DFT results

crystal, symmetry, system, method, remark, result
Σ37 (610)[001] symmetric tilt grain boundary in rock-salt TiN, -, -, DFT (r2SCAN), not checked against measurements; the work of separation may be too high; may not be converged, "work of separation, W_sep 1.44 J/m2"
amorphous InGaZnO₄, -, "Zn atom (bonded to 4 O; to 5 O without the defect; 2.24 Å from the defect) at an O vacancy (charge 0; the missing O was bonded to 1 In and 3 Zn; nearest metals In at 1.5 Å, Zn at 2.0 Å, Zn at 2.1 Å, Zn at 2.2 Å and Ga at 3.9 Å)", DFT (r2SCAN), not checked against measurements; a learned potential made the glass; with the core hole its sign may differ, initial-state Zn 1s core-level binding energy shift relative to the Zn average in the defect-free film 0.54 eV; defect-induced initial-state shift in the Zn 1s binding energy of the same atom 0.61 eV
"yttrium-doped ZrO₂ in the polar Pca2_1 phase, Y on 6.25% of cation sites with compensating V_O on 1.56% of O sites", -, "(111) thin film, -2% epitaxial strain, one Zr₃₀Y₂O₆₃ SQS supercell, lowest unconstrained path found for ferroelectric switching of 32 f.u.", DFT-LDA, not checked against measurements, ferroelectric switching barrier 18.2 meV per formula unit
reaction Ni(CH2CHCH2)(Cp)* → Ni(CH2CHCH)(Cp)* + H* on Ni(111), -, -, rev-vdW-DF2, "the barrier may be too low, as DFT didn't follow the whole path", "C-H separation at the saddle point for the dissociating bond 1.50 Å; ν‡ (magnitude of the imaginary frequency, fixed slab) 456 cm^-1; net Bader charge on the adsorbate in the activated complex -0.12 e; ΔZPE‡ (forward) -0.13 eV"
wurtzite GaN, P63mc, "interstitial Ir, charge +1, atom: N with 1 Ir at 1.81 Å and 2 Ga at 1.87 to 1.94 Å, 1.8 Å from the defect", PBEsol ΔSCF on r2SCAN geometries, "such values missed their lab check; less sure, as charge may have moved towards the hole", binding-energy shift of the N 1s photoemission peak from its position in the defect-free material 0.44 eV
the reaction NH2* → NH* + H* on Si-terminated MnP-type RhSi(011) (axes b < a < c), -, -, harmonic transition-state theory on rev-vdW-DF2, this method missed its lab check on barriers, "log10 of the rate constant of the forward reaction in s⁻¹ at 200 °C -5.0; log10 of the rate constant of the forward reaction in s⁻¹ at 300 °C -2.0; log10 of the rate constant of the forward reaction in s⁻¹ at 400 °C 0.1; log10 of the site-normalized backward rate constant in s⁻¹ at unit coverages, 300 °C 9.0"
atomic B on the Al-terminated Al3Ta(110) surface, -, "1.4 B atoms/nm², most stable site", rev-vdW-DF2, this method missed its lab check on pure metals, adsorption energy of B relative to gas-phase BH₃ − 3/2 H₂ (negative = exothermic) 0.58 eV
beta-MoSi2, P6222, "interstitial Mg, in the growth that favours it most, with chemical potentials relative to the elements of -0.06 eV for Mg", r2SCAN with HSE06 band edges, an unsure finite-size correction; a lower state may be missing; not checked against measurements, defect formation energy of the +2 charge state for E_F at the valence band edge 6.80 eV; defect formation energy of the +1 charge state for E_F at the valence band edge 6.97 eV
a-Si₃N₄ with 4.3×10¹⁴ cm⁻² NH₂ and 4.3×10¹⁴ cm⁻² NH versus a-SiO₂ with 4.1×10¹⁴ cm⁻² OH, -, "initial uptake of MoO2Br2 with no inhibitor, partial pressure of the precursor: 10 Pa", transition-state theory on HSE06-D3(BJ)//r2SCAN+rVV10 (no better than guessing on published processes), "r2SCAN+rVV10 missed its lab check on sticking probabilities; first steps on ideal surfaces, not a film's selectivity; one patch of a glass that a learned potential made; the limits are for a further step that takes 1 s or no time; the slab has a lower form; this approach missed its lab check on selectivity", "lower-bound log₁₀ uptake-rate ratio, Si₃N₄/SiO₂, at 250 °C 2.6; lower-bound log₁₀ uptake-rate ratio, Si₃N₄/SiO₂, at 400 °C 3.2; lower-bound log₁₀ uptake-rate ratio, Si₃N₄/SiO₂, at 550 °C 3.5; upper limit of the base-10 logarithm of the uptake rate on Si₃N₄ relative to SiO₂ at 250 °C 4.6; upper limit of the base-10 logarithm of the uptake rate on Si₃N₄ relative to SiO₂ at 400 °C 4.7; upper limit of the base-10 logarithm of the uptake rate on Si₃N₄ relative to SiO₂ at 550 °C 4.7"
gaseous YHCl2, -, name: dichlorohydridoyttrium, binary-encounter-Bethe (BEB) theory on Hartree-Fock orbitals with an ωB97M-V threshold, not checked against measurements; Hartree-Fock's electronic state may differ from DFT's, electron-impact TICS at 100 eV 10.4 Å²; electron-impact TICS at 200 eV 8.01 Å²; electron-impact TICS at 500 eV 4.58 Å²; electron-impact TICS at 1000 eV 2.75 Å²
single Al_Ir defect on a site 0.7 Å under the stepped (211) surface of Ir, -, -, r2SCAN+rVV10 on rescaled rev-vdW-DF2 geometries, the same calculation in rev-vdW-DF2 missed its lab check on pure metals, substitution energy of Al for Ir relative to bulk Al and bulk Ir -2.25 eV; ΔE_seg (this site minus the equivalent site at 4.6 Å depth) -0.81 eV
B-doped 3C-SiC (F-43m) with 3.7% of the C sites substituted (1.8×10²¹ cm⁻³), -, "periodically doped with neutral impurities, r2SCAN cell parameters from before doping, excluding SOC", HSE06 on r2SCAN geometries, not checked against measurements; its carriers are neither clearly free nor bound, "band velocity relative to the undoped band's (corrected for the array's band folding, valence band, at the level that one hole per dopant would reach) 0.96; retained unfolding weight (valence band, at the level for 1 hole per dopant) 64 %; share of the band on B (valence band, at the level that one hole per dopant would reach) 16 %; share of the band on the replaced atom before doping (valence band, at the level that one hole per dopant would reach) 2.7 %"